Computed values

Formula & Symmetry & Case & Method & Density of states within about 0.2 eV of the Fermi level [states/eV per atom] \\
\hline
LaIrAs$_2$ & R-3m & (11-20) facet, t$_{film}$ = 10.2 Å & HSE & 0.256 \\